When the band of the Si-O stretch of OH bonded to Si (mixed with the motion of the slab's own bonds; bend of OH bonded to Si; 2 modes per cell) at the reacting site after the step O-H* + HfCl4 → O-HfCl3* + HCl on Si0.5Ge0.5(100) surface with OH on the dimer Si and H on the dimer Ge, in a zigzag pattern along each row (1.2 nm² surface cell) is calculated with rev-vdW-DF2 (remark: one random arrangement of the alloy; the product may have lower forms), the average length of the stretching bonds is 1.669 Å.
We ran rev-vdW-DF2 on the band of the symmetric Mo-O stretch of O bonded to In and Mo (one mode per cell) at the reacting site after the step MoO2Cl2 → MoO2Cl* + Cl* on pristine InP(110) (1.5 nm² surface cell) (remark: the product may have lower forms) and found that its average length of the stretching bonds is 1.734 Å.
When the band of the C-H stretch of CH3 bonded to N (the lower in wavenumber of 2 such; one mode per cell) at the reacting site after the step SiMe3(NMe2) → SiMe3* + NMe2* on bare molybdenum (110) substrate (1.1 nm² surface cell) is calculated with r2SCAN+rVV10 (remark: the product may have lower forms), the average length of the stretching bonds is 1.105 Å and the longitudinal interatomic force constant (Cartesian IFC) of the bond is 25.8 eV/Å².
When the band of the O-H stretch of hydrogen-bonded OH bonded to Si (the higher in wavenumber of 2 such; one mode per cell) at the reacting site after the step O-HfCl3* + HCOOH → O-HfCl2(O2CH)* + HCl (earlier: HfCl4 binds at O-H and loses Cl as HCl) on α-cristobalite SiO2(101) with 4.9 single silanols per nm² (1.6 nm² cell) is calculated with r2SCAN+rVV10 (remark: the product may have lower forms), the average length of the stretching bonds is 0.967 Å, the longitudinal interatomic force constant (Cartesian IFC) of the bond is 46.7 eV/Å² and the H···Cl hydrogen bond distance is 2.30 Å.
When the band of the symmetric C-H stretch of CH3 bonded to N (the lower in wavenumber of 2 such; 2 modes per cell) at the reacting site after the step SiMe2(NMe2)2 → SiMe2(NMe2)* + NMe2* on bare monoclinic HfO2(-111) (1.3 nm² cell) is calculated with r2SCAN+rVV10 (remark: the product may have lower forms), the average length of the stretching bonds is 1.105 Å and the longitudinal interatomic force constant (Cartesian IFC) of the bond is 26.3 eV/Å².
When the band of the Al-O stretch of OH bonded to Al and Zn (mixed with the Al-O stretch of OH bonded to Al and In; one mode per cell) at the reacting site after the step O-AlCl2* + H2O → O-AlCl(OH)* + HCl (earlier: AlCl3 monomer binds at O-H and loses Cl as HCl) on amorphous InGaZnO4 surface with 6.9 OH groups per nm² (1.2 nm² surface cell) is calculated with DFT (PBEsol) (remark: one small patch, and a learned potential made the glass; the product may have lower forms), the average length of the stretching bonds is 1.798 Å.
We ran r2SCAN+rVV10 on the band of the Hf-Cl stretch of Cl bonded to Hf (mixed with the antisymmetric Zn-O stretch of O bonded to Hf and three Zn; one mode per cell) at the reacting site after the step HfCl4 → HfCl3* + Cl* on uncovered wz-ZnO(10-10) slab (1.3 nm² surface cell) (remark: the product may have lower forms) and found that its average length of the stretching bonds is 2.328 Å and its longitudinal interatomic force constant (Cartesian IFC) of the bond is 14.1 eV/Å².
When the band of the C-Si stretch of SiH2 bonded to C and Cl (mixed with the Si-C stretch of C bonded to four Si; one mode per cell) at the reacting site after the step SiH2Cl2(g) → SiH2Cl* + Cl* (at the two atoms of one dimer (bare Si and bare C)) on otherwise H-passivated Si(001)-(2×1) surface (2.4 nm² surface cell) is calculated with DFT (PBEsol) (remark: the product may have lower forms), the average length of the stretching bonds is 1.889 Å.
When the band of the Ru-O stretch of O bonded to C and Ru (2 modes per cell) at the reacting site before the step W(CO)5* → W(CO)4* + CO* (earlier: W(CO)6 dissociates at its bond to CO) on bare ruthenium (0001) substrate (1.0 nm² surface cell) is calculated with DFT (PBEsol), the average length of the stretching bonds is 2.154 Å.
We ran rev-vdW-DF2 on the band of the antisymmetric Si-N stretch of NH2 bonded to two Si (one mode per cell) at the reacting site before the step N-MoF5* + NH3 → N-MoF4(NH2)* + HF (earlier: MoF6 binds at N-H and loses F as HF; one surface proton had also moved) on β-Si3N4(0001) with 6.0 NH2 and 6.0 NH per nm² (1.5 nm² cell) and found that its average length of the stretching bonds is 1.832 Å.
We ran DFT (PBEsol) on the band of the O-H stretch of OH bonded to Hf and two Zr (one mode per cell) at the reacting site after the step O-H* + HfCl4 → O-HfCl3* + HCl on hydroxylated monoclinic ZrO2(001), with 7.5 bridging OH per nm² (1.1 nm² cell) (remark: the product may have lower forms) and found that its average length of the stretching bonds is 0.978 Å.
When the band of the Al-Cl stretch of Cl bonded to Al and Mo (2 modes per cell) at the reacting site after the step MoCl5 → MoCl4* + Cl* on bare aluminum (111) substrate (1.1 nm² surface cell) is calculated with DFT (PBEsol) (remark: the product may have lower forms), the average length of the stretching bonds is 2.319 Å.
We ran r2SCAN+rVV10 on the band of the antisymmetric W-C stretch of C bonded to O and three W (mixed with the skeletal bend at C bonded to O and three W; the lower in wavenumber of 2 such; one mode per cell) at the reacting site after the step Mo(CO)6 → Mo(CO)5* + CO* on bare tungsten (110) substrate (1.1 nm² surface cell) (remark: the product may have lower forms) and found that its average length of the stretching bonds is 2.356 Å, its longitudinal interatomic force constant (Cartesian IFC) of the bond is 4.0 eV/Å² and its contribution of the assigned motion to the band is 38 %.
When the band of the O-H stretch of OH bonded to two Al (the lower in wavenumber of 2 such; one mode per cell) at the reacting site before the step O-H* + SiPh(OMe)3 → O-SiPh(OMe)2* + MeOH on hydroxylated α-Al2O3(0001) surface with 15.3 bridging OH groups per nm² (1.4 nm² surface cell) is calculated with DFT (PBEsol), the average length of the stretching bonds is 0.973 Å.
We ran DFT (PBEsol) on the band of the symmetric Co-O stretch of O bonded to three Co (one mode per cell) at the reacting site after the step MoO2Cl2 → MoOCl2* + O* on bare Co(0001) (0.8 nm² cell) (remark: the product may have lower forms) and found that its average length of the stretching bonds is 1.829 Å.
We ran DFT (PBEsol) on the band of the antisymmetric As-H stretch of AsH2 bonded to Si (one mode per cell) at the reacting site after the step AsH3(g) → AsH2* + H* (at the two atoms of one dimer (bare Si and bare Si)) on clean (001) surface of Si0.25Ge0.75, 2×1-reconstructed (2.5 nm² surface cell) (remark: the product may have lower forms) and found that its average length of the stretching bonds is 1.537 Å.
We ran r2SCAN+rVV10 on the band of the Ge-Si stretch of SiH3 bonded to Ge (one mode per cell) at the reacting site after the step SiH4(g) → SiH3* + H* (at the two atoms of one dimer (bare Ge and bare Ge)) on otherwise Cl-passivated Ge(001)-(2×1) surface (2.6 nm² surface cell) (remark: the product may have lower forms) and found that its average length of the stretching bonds is 2.397 Å and its longitudinal interatomic force constant (Cartesian IFC) of the bond is 8.0 eV/Å².
When the band of the C-H stretch of CH3 bonded to N (the lower in wavenumber of 2 such; 2 modes per cell) at the reacting site after the step SiMe3* → SiMe2* + Me* (earlier: SiMe3(NMe2) dissociates at its bond to NMe2) on bare iridium (111) substrate (1.0 nm² surface cell) is calculated with rev-vdW-DF2 (remark: the product may have lower forms), the average length of the stretching bonds is 1.113 Å.